[r2SCAN on r2SCAN+rVV10 geometries] bare W(110), surface W atom (bonded to 10 W, and to B of the adsorbate; level with the adsorbate-free surface's top heavy atom; one of 3 alike) beside reacted BCl3 (split into BCl (on W) and 2 × Cl (on W)), coverage 0.88 per nm² (remark: other products may be lower): ground-state partial charge on W from Bader analysis = 0.13 e, final-state partial charge on W from Bader analysis, including the charge of the core hole = -0.49 e, range of initial-state W 4f7/2 core-level shifts among like atoms (max − min) = 0.24 eV
[optB88-vdW//rev-vdW-DF2] CH₃N* dissociation to CH₂N* + H* on Si-terminated RhSi(011), a MnP-type structure indexed with b < a < c (remark: not checked against measurements): energy change of the surface reaction, each species adsorbed on its own = -0.18 eV
[r²SCAN] amorphous In-Ga-Zn oxide (In:Ga:Zn = 1:3:6), Ga atom (bonded to 4 O; 3.20 Å from the defect) at an O vacancy (charge 0; the missing O was bonded to 1 In, 2 Ga and 1 Zn; nearest metals Ga at 1.7 Å, Ga at 1.7 Å, Zn at 1.8 Å, In at 2.7 Å and Ga at 3.2 Å) (remark: not checked against measurements; a learned potential made the glass; with the core hole its sign may differ): initial-state Ga 1s core-level shift (CLS) from the mean Ga binding energy in the defect-free film = 0.29 eV, change in the atom's initial-state Ga 1s binding energy on introducing the defect = -0.03 eV
[r2SCAN+rVV10 with HSE06 band edges + a polaron self-interaction correction] h-BN (space group P63/mmc), Si on N's site, in the growth that favours it most, with chemical potentials relative to the elements of 0 eV for Si and -2.75 eV for N (remark: not converged with the cell's size; not checked against measurements): defect formation energy of the 0 charge state for EF at the valence band edge = 6.45 eV, defect formation energy at mid-gap = 6.45 eV
[a collision-limit estimate on r2SCAN-D4//PBE0-D3(BJ)] gas-phase reaction Zn(NHMe)2 → Zn(NHMe) + NHMe (remark: not checked against measurements): upper-limit estimate of log10(k∞ / s⁻¹) at T = 200 °C = -13.2, upper-limit estimate of log10(k∞ / s⁻¹) at T = 300 °C = -7.5, upper-limit estimate of log10(k∞ / s⁻¹) at T = 400 °C = -3.5
[HSE] HfZrO4 (space group Pc), vacancy of Hf, polar orthorhombic phase, Hf and Zr in alternate (001) planes, charge -1, spin 1/2, about C1 symmetry, nucleus: O with 1 O at 1.32 Å and 1 Zr at 2.42 Å, part of the defect and with the most spin (remark: the state is in doubt): ¹⁷O isotropic hyperfine coupling constant = -54.1 MHz, A_dip(¹⁷O) (A∥ = A_iso + 2A_dip) = -105 MHz, CQ(¹⁷O) = 17.0 MHz, η_EFG = 0.64, spin density integrated over the atom's Voronoi cell = 0.614 electrons, PAW-sphere s spin population of the atom = 0.011 electrons
[r²SCAN] face-centered cubic Au, (Ag_Au + V_Au) complex, in the lowest-energy configuration along its migration path (remark: a rival form or path lies close; the same calculation in PBEsol missed its lab check): relaxation volume ΔV_rel = -8.2 Å^3
[scalar-relativistic ωB97M-V] an isolated pair of neutral Nb and Te atoms, lowest electronic state found, relative to the separate atoms (remark: not checked against measurements): V(r = 0.35 Å) = 8358.4 eV, V(r = 0.4 Å) = 5733.3 eV, V(r = 0.45 Å) = 4109.9 eV, V(r = 0.5 Å) = 3055.7 eV, V(r = 0.6 Å) = 1763.9 eV, V(r = 0.7 Å) = 1028.4 eV